First-principles data

HfO2 (Pca21), interstitial Fe | DD-RSH-CAM (remark: a lower state may be missing; less sure for a partly filled d or f shell; an unsure finite-size correction; the carriers may be the host's own; a charge may not be stable; this method missed its lab check) | ε(3+/6+) − Ev: 0.47 eV | Ec − ε(3+/6+): 6.66 eV
Lu on W's site in free-standing monolayer 2H-WSe2 | rev-vdW-DF2 (remark: such values missed their lab check) | ε(0/+) − Ev: -0.19 eV | Ec − ε(0/+): 1.79 eV | position of the +1/0 defect transition level relative to E_vac: -5.50 eV | ε(−/0) − Ev: 0.64 eV | Ec − ε(−/0): 0.96 eV | position of the 0/-1 defect transition level relative to E_vac: -4.67 eV